r2SCAN gives HfTiB3 [Cmcm] a modulus of rigidity (G) of 195 GPa, a Young's modulus of 452 GPa, a Poisson ratio (ν) of 0.16, a crystallographic density Dx of 8.36 g/cm³, a bulk modulus B of 220 GPa and a universal elastic anisotropy (AU) of 0.29.
r2SCAN gives ScHf4NbSi4 [No. 83] a modulus of rigidity (G) of 101 GPa, a Young's modulus of 248 GPa, a Poisson ratio (ν) of 0.22, a crystallographic density Dx of 9.04 g/cm³, a bulk modulus B of 148 GPa and a universal elastic anisotropy (AU) of 0.23.
r2SCAN predicts that BiAlO3 [P21/c] has a modulus of rigidity (G) of 29.5 GPa, a Young's modulus of 74.5 GPa, a Poisson ratio (ν) of 0.26, a crystallographic density Dx of 6.80 g/cm³, a bulk modulus B of 30.8 GPa and a universal elastic anisotropy (AU) of 7.6. In the lab, BiAlO3 (perovskite, R3c) shows a density of 8.201 g/cm³ (from unit-cell volume).
r2SCAN predicts that GaCrS3 [No. 62] has a modulus of rigidity (G) of 25.3 GPa, a Young's modulus of 63.5 GPa, a Poisson ratio (ν) of 0.26, a crystallographic density Dx of 3.47 g/cm³, a bulk modulus B of 42.0 GPa and a universal elastic anisotropy (AU) of 1.3.
r2SCAN predicts that YHfCu4 [No. 123] has a modulus of rigidity (G) of 42.7 GPa, a Young's modulus of 114 GPa, a Poisson ratio (ν) of 0.33, a crystallographic density Dx of 8.97 g/cm³, a bulk modulus B of 113 GPa and a universal elastic anisotropy (AU) of 1.3.
r2SCAN predicts that Y3ZrNi8 [No. 160] has a modulus of rigidity (G) of 59.8 GPa, a Young's modulus of 157 GPa, a Poisson ratio (ν) of 0.31, a crystallographic density Dx of 7.79 g/cm³, a bulk modulus B of 140 GPa and a universal elastic anisotropy (AU) of 0.18.
r2SCAN predicts that Ca3Ag8In [No. 160] has a modulus of rigidity (G) of 23.0 GPa, a Young's modulus of 61.8 GPa, a Poisson ratio (ν) of 0.34, a crystallographic density Dx of 7.15 g/cm³, a bulk modulus B of 65.9 GPa and a universal elastic anisotropy (AU) of 0.45.
r2SCAN+U predicts that ZnCrSnF6 [No. 9] has a modulus of rigidity (G) of 10.9 GPa, a Young's modulus of 28.5 GPa, a Poisson ratio (ν) of 0.31, a crystallographic density Dx of 4.19 g/cm³, a bulk modulus B of 24.4 GPa and a universal elastic anisotropy (AU) of 2.2.
r2SCAN gives Zr3Ti3Ge2P [No. 189] a modulus of rigidity (G) of 93.9 GPa, a Young's modulus of 232 GPa, a Poisson ratio (ν) of 0.24, a crystallographic density Dx of 6.25 g/cm³, a bulk modulus B of 146 GPa and a universal elastic anisotropy (AU) of 0.21.
r2SCAN+rVV10 predicts that Y2GeSe [No. 141] has a modulus of rigidity (G) of 52.1 GPa, a Young's modulus of 127 GPa, a Poisson ratio (ν) of 0.22, a crystallographic density Dx of 5.56 g/cm³, a bulk modulus B of 75.3 GPa and a universal elastic anisotropy (AU) of 0.70.
r2SCAN gives Ca2CuFeO3S [No. 129] a modulus of rigidity (G) of 54.3 GPa, a Young's modulus of 140 GPa, a Poisson ratio (ν) of 0.29, a crystallographic density Dx of 4.30 g/cm³, a bulk modulus B of 108 GPa and a universal elastic anisotropy (AU) of 0.13.
r2SCAN+rVV10 gives Ca2SbAs2 [No. 127] a modulus of rigidity (G) of 22.6 GPa, a Young's modulus of 59.8 GPa, a Poisson ratio (ν) of 0.32, a crystallographic density Dx of 4.76 g/cm³, a bulk modulus B of 56.0 GPa and a universal elastic anisotropy (AU) of 2.3.
r2SCAN+U predicts that CuNi2GeO6 [No. 146] has a modulus of rigidity (G) of 82.8 GPa, a Young's modulus of 219 GPa, a Poisson ratio (ν) of 0.32, a crystallographic density Dx of 6.16 g/cm³, a bulk modulus B of 208 GPa and a universal elastic anisotropy (AU) of 0.16.
r2SCAN gives Mg4Ag5In [No. 123] a modulus of rigidity (G) of 27.4 GPa, a Young's modulus of 72.9 GPa, a Poisson ratio (ν) of 0.33, a crystallographic density Dx of 6.77 g/cm³, a bulk modulus B of 71.3 GPa and a universal elastic anisotropy (AU) of 2.6.
r2SCAN predicts that CaIr2O6 [Pnma] has a modulus of rigidity (G) of 81.6 GPa, a Young's modulus of 209 GPa, a Poisson ratio (ν) of 0.28, a crystallographic density Dx of 8.23 g/cm³, a bulk modulus B of 157 GPa and a universal elastic anisotropy (AU) of 0.85.
r2SCAN predicts that Ca2PdSn2 [No. 12] has a modulus of rigidity (G) of 28.8 GPa, a Young's modulus of 73.9 GPa, a Poisson ratio (ν) of 0.29, a crystallographic density Dx of 5.46 g/cm³, a bulk modulus B of 57.1 GPa and a universal elastic anisotropy (AU) of 0.16.